{"formula": "Zr₃Al", "sg": "No. 194", "xc": "PBEsol", "ΔE_f [eV/atom]": -0.30}
{"formula": "SrCaZn", "sg": "No. 129", "xc": "MS1", "remark": "doubtful: it includes the strain energy of another functional's geometry", "ΔE_f [eV/atom]": -0.07}
{"formula": "Hf₃ZrPd₂", "sg": "No. 99", "xc": "PBEsol", "ΔE_f [eV/atom]": -0.51}
{"formula": "Sr₂LaRuO₆", "sg": "No. 148", "xc": "rSCAN", "remark": "not the ground state; doubtful: it includes the strain energy of another functional's geometry", "ΔE_f [eV/atom]": -2.66}
{"formula": "Zn₂Pb₃S₃Se₂", "sg": "No. 166", "xc": "HSE06", "ΔE_f [eV/atom]": -0.53}
{"formula": "AlSn₂GeC₃N", "sg": "No. 6", "xc": "PBEsol", "ΔE_f [eV/atom]": 0.25}
{"formula": "Nb₆IrPt", "sg": "No. 200", "xc": "RPA@r2SCAN", "ΔE_f [eV/atom]": -0.44}
{"formula": "BaBeAsH", "sg": "P3m1", "xc": "PBEsol+D3(BJ)", "ΔE_f [eV/atom]": -0.75}
{"formula": "RbGaCl₃", "sg": "No. 12", "xc": "PET-OMat-S (machine-learned potential)", "ΔE_f [eV/atom]": -1.66}
{"formula": "NaPt₂Se₃", "sg": "No. 166", "xc": "HSE06", "ΔE_f [eV/atom]": -0.73}
{"formula": "Cu₂CdGeS₂Se₂", "sg": "No. 42", "xc": "PET-MAD-S 1.6 (machine-learned potential)", "ΔE_f [eV/atom]": -0.48}
{"formula": "Ra₂LaBiO₆", "sg": "No. 12", "xc": "PBEsol", "ΔE_f [eV/atom]": -2.39}
{"formula": "MoCu₂", "sg": "No. 227", "xc": "PET-OMat-S (machine-learned potential)", "ΔE_f [eV/atom]": 0.21}
{"formula": "MgCd2Zn2Te5", "sg": "I-4m2", "xc": "vdW-DF3-opt2", "ΔE_f [eV/atom]": -0.48}
{"formula": "MgCd2HgTe4", "sg": "P3m1", "xc": "r2SCAN-L", "ΔE_f [eV/atom]": -0.54}
{"formula": "Cd₃HgBe₂Te₆", "sg": "No. 156", "xc": "r²SCAN", "ΔE_f [eV/atom]": -0.39}
{"formula": "Cu3Sn", "sg": "I4/mmm", "xc": "PBEsol", "ΔE_f [eV/atom]": 0.02, "measured": "Cu3Sn (ε): formation enthalpy -31 kJ/mol (298 K)"}
{"formula": "ScCo₂Pb", "sg": "No. 225", "xc": "PET-OMat-S (machine-learned potential)", "ΔE_f [eV/atom]": -0.11}
{"formula": "SrZnSi", "sg": "No. 194", "xc": "vdW-DF-cx", "ΔE_f [eV/atom]": -0.47}
{"formula": "Ta₄V₂N₃", "sg": "No. 12", "xc": "PET-OMat-S (machine-learned potential)", "ΔE_f [eV/atom]": -0.92}
{"formula": "Ti4TaCo3", "sg": "P4/mmm", "xc": "PET-OMat-S (machine-learned potential)", "ΔE_f [eV/atom]": -0.29}
{"formula": "Sn₉Si", "sg": "No. 82", "xc": "HSE06", "ΔE_f [eV/atom]": 0.04}
{"formula": "YZnIn₂", "sg": "No. 123", "xc": "TPSS", "remark": "doubtful: it includes the strain energy of another functional's geometry", "ΔE_f [eV/atom]": -0.41}
{"formula": "CeAg₂Cd", "sg": "No. 225", "xc": "r²SCAN", "remark": "doubtful", "ΔE_f [eV/atom]": -0.22}
{"formula": "PoAlGaS₄", "sg": "No. 82", "xc": "PBEsol", "ΔE_f [eV/atom]": -0.65}
{"formula": "Cu₂HfAs₂", "sg": "No. 164", "xc": "PBEsol", "ΔE_f [eV/atom]": -0.42}
{"formula": "TiGaB", "sg": "P-6m2", "xc": "MACE-MPA-0 (machine-learned potential)", "ΔE_f [eV/atom]": -0.28}
{"formula": "Hg₃ZnS₄", "sg": "No. 160", "xc": "HSE06", "ΔE_f [eV/atom]": -0.41}
{"formula": "HfWC", "sg": "P31m", "xc": "PET-OMAD-S (machine-learned potential)", "ΔE_f [eV/atom]": -0.47}
{"formula": "MgZn₄Se₂Te₃", "sg": "No. 160", "xc": "rev-vdW-DF2", "remark": "doubtful: it includes the strain energy of another functional's geometry", "ΔE_f [eV/atom]": -0.60}
{"formula": "Ta6PtSn", "sg": "Pm-3", "xc": "TPSS", "ΔE_f [eV/atom]": -0.19}
{"formula": "V6Al2C", "sg": "Immm", "xc": "PET-OMat-S (machine-learned potential)", "remark": "doubtful", "ΔE_f [eV/atom]": -0.27}